formula  symmetry  theory  powder d [pm/V]  largest d with pump and harmonic polarised alike [pm/V]  Miller ratio [pm/V]
Al₁₇O₂₁N₃  P1  r²SCAN  0.10  0.17  0.010
pyrargyrite (Ag₃SbS₃)  -  r²SCAN  21.1  50.8  0.049